First-principles data

barium vanadium nitride Ba4VN4 (P-1) / r²SCAN / mass per unit volume: 5.31 g/cm3 / energy relative to competing phases: 26 meV per atom / E_coh per atom: 4.59 eV/atom
Heusler YPd2Pb (Fm-3m) / r²SCAN / mass per unit volume: 10.55 g/cm3 / energy relative to competing phases: 11 meV per atom / E_coh per atom: 4.53 eV/atom / DOS at EF: 0.46 per eV per atom
yttrium tetraboride (P4/mbm) / r²SCAN / mass per unit volume: 4.33 g/cm3 / energy relative to competing phases: -115 meV per atom / E_coh per atom: 6.44 eV/atom / DOS at EF: 0.10 per eV per atom; vs experimental value: density 4.36 g/cm³ (tetragonal, theoretical (X-ray) density)
barium bismuth oxide Ba4BiO6 (R-3c) / r²SCAN / mass per unit volume: 6.75 g/cm3 / energy relative to competing phases: 36 meV per atom / E_coh per atom: 4.89 eV/atom
HoFeAl (Amm2) / r²SCAN / mass per unit volume: 7.58 g/cm3 / energy relative to competing phases: 29 meV per atom / DOS at EF: 0.58 per eV per atom
Zn2Sn2SbAs3 (C2) / r2SCAN+rVV10 / mass per unit volume: 5.62 g/cm3 / energy relative to competing phases: 14 meV per atom / E_coh per atom: 2.98 eV/atom
hafnium vanadium oxide HfVO4 (P2/c) / r2SCAN+U / mass per unit volume: 7.90 g/cm3 / energy relative to competing phases: 13 meV per atom
Gd4C2Cl5 (Immm) / r²SCAN / mass per unit volume: 5.70 g/cm3 / energy relative to competing phases: 9 meV per atom / E_coh per atom: 5.29 eV/atom / DOS at EF: 0.09 per eV per atom